Calculated properties

With r2SCAN, we obtain for trigonal RuIr [P3m1, No. 156] an atomic volume of 13.9 Å^3/atom.

Calculations on orthorhombic SrSbNO2 [Ima2, No. 46] with LDA yield an atomic volume of 13.2 Å^3/atom.

Calculations on trigonal CaAu2Te2 [P-3m1, No. 164] with r²SCAN+D3(BJ) yield an atomic volume of 28.0 Å^3/atom.

With PBEsol, we obtain for BaSr3Ag4P2As2 [Cm] an atomic volume of 24.0 Å^3/atom.

With SG4, we obtain for orthorhombic PdCu4In [Cmmm, No. 65] an atomic volume of 13.5 Å^3/atom.

With rVV10, we obtain for rhombohedral MgGa2Te4 [R-3m, No. 166] an atomic volume of 32.0 Å^3/atom.

Calculations on MgCd2S3 [P3m1] (-2% biaxial strain in the (0001) plane) with PBEsol yield an atomic volume of 23.5 Å^3/atom.

Calculations on rhombohedral InAl4AsSb4 [R3m, No. 160] (+1.5% uniaxial strain parallel to [11-20]) with r2SCAN yield an atomic volume of 29.4 Å^3/atom.